At the optB88-vdW level, Mo2S2SeTe (P3m1) (remark: without LO-TO splitting) shows a highest optical phonon frequency at Γ of 364 1/cm. According to DFT (PBEsol), PdTa3 (Pm-3n) has a formation energy per atom of -0.18 eV per atom. According to DFT (PBEsol), BrLuMoO4 (P-1) (+1.6% [001] uniaxial strain) has a mean atomic volume of 17.1 Å³ per atom. At the MACE-MPA-0 (machine-learned potential) level, TiMoSi2 (Immm) shows a Hill-averaged shear modulus GH of 77.66 GPa, an aggregate Young's modulus Y (VRH) of 207.4 GPa, a Poisson's ratio (Voigt–Reuss–Hill average) of 0.335, a polycrystalline longitudinal elastic wave velocity vl of 7.349 km s⁻¹, a speed of sound (shear waves, polycrystal) of 3.659 km s⁻¹ and a Debye temperature derived from elastic moduli of 503.5 K. According to DFT (PBEsol), C2NNbTi2 (P3m1) (cell parameters taken from HfTi2C2N) has a ρλ product along [001] of 13.28 10⁻¹⁶ Ω m². According to LAK, Cu2Hf3Zn (P4/mmm) has a calculated E_gap of 0.00 eV. According to DFT (PBEsol), Cs2GaH6Na (Fm-3m) (cell parameters taken from Cs2NaInH6) has a calculated E_gap of 0.80 eV. At the DFT (r2SCAN) level, LaPdSiZn2 (I4mm) shows a ρλ product along [001] of 14.43 10⁻¹⁶ Ω m². At the rSCAN level, O4PtSr3 (I4/mmm) shows a calculated smallest direct gap of 2.804 eV. According to AM05, O4TaTi (I4_1md) has a net magnetic moment μ of 0.15 μ_B/atom. At the DFT (PBEsol) level, BaHf2O6Sr (R3) shows a total (electronic + ionic) dielectric constant of 13.9. According to HSE06+D3(BJ), SSeTe2Ti2 (P3m1) has a density of states N(E) averaged over approximately EF ± 0.2 eV of 0.276 states/eV per atom.